First-principles data

formula  symmetry  system  theory  remark  result
BaCaMg  I4mm  Mg-site Cu, substituted fraction x = 1/9  AM05  doubtful: it includes the strain energy of another functional's geometry  substitution energy 0.5 eV
Rh4CuAl3  Pmmm  -  LDA  -  density of electronic states g(E) within roughly 0.4 eV on either side of the Fermi level 0.410 states/eV per atom
Hf2TiS6  -  neutral S monovacancy in a sheet, supercell size: 36 atoms  HSE06  -  ionization energy 6.2 eV
Mg8Ag2In  Imm2  In-site Sn, substituted fraction x = 1/4  mTASK  -  density of electronic states g(E) within roughly 0.4 eV on either side of the Fermi level 0.256 states/eV per atom